Computed values

## H interstitial in 1:3:6 (In:Ga:Zn) amorphous In-Ga-Zn oxide, number of atoms: 154, sample index: 4
r²SCAN + transition-state theory results
remark: a learned potential made the glass; not checked against measurements
H/D isotope effect on diffusivity (DH/DD) at 100 °C: 1.8
H/D isotope effect on diffusivity (DH/DD) at 200 °C: 1.6

## H interstitial in amorphous In-Ti-O (In:Ti = 5:1), number of atoms: 155, sample index: 1
r²SCAN + transition-state theory results
remark: a learned potential made the glass; not checked against measurements
H/D isotope effect on diffusivity (DH/DD) at 100 °C: 4.0
H/D isotope effect on diffusivity (DH/DD) at 200 °C: 2.7
H/D isotope effect on diffusivity (DH/DD) at 300 °C: 2.3
H/D isotope effect on diffusivity (DH/DD) at 400 °C: 2.0